Task: estimate the DFT (LDA) result for tetragonal YZnNiPb<sub>2</sub> (space group #119).
Answer: density of states within about 0.2 eV of the Fermi level 0.311 states/eV per atom

Q: What does DFT-HSE06 give for tetragonal RhAu (space group #141) (lattice fixed to that of RhPt)?
A: The density of states within about 0.2 eV of the Fermi level is 0.457 states/eV per atom, the spin polarisation near the Fermi level is -49.05 % and the largest spin moment on one atom is 1.121 μB.

Q: What does WC give for tetragonal CaLa<sub>2</sub>Ga (space group #99)?
A: The density of states within about 0.2 eV of the Fermi level is 1.147 states/eV per atom and the mean Fermi velocity is 2.198 10⁵ m/s.

Q: What does MS0 give for A15 Nb3Pt (space group Pm-3n)?
A: The density of states within about 0.2 eV of the Fermi level is 1.243 states/eV per atom.